Calculated properties

[hybrid DFT (HSE06)] corundum (aluminum(III) oxide), interstitial W (Wᵢ), Q = +2, S = 1, ~S₆: net spin on all the Al atoms = 0.06 electrons, net spin on all the O atoms = 0.50 electrons, net spin on all the W atoms = 1.45 electrons
[r²SCAN on HSE06 geometries] wurtzite AlN (P63mc), Si on Al's site next to Y on Al's site, charge 0, spin 1/2, about C1 symmetry: net spin on all the Al atoms = 0.22 electrons, net spin on all the N atoms = 0.36 electrons, net spin on all the Si atoms = 0.24 electrons, net spin on all the Y atoms = 0.18 electrons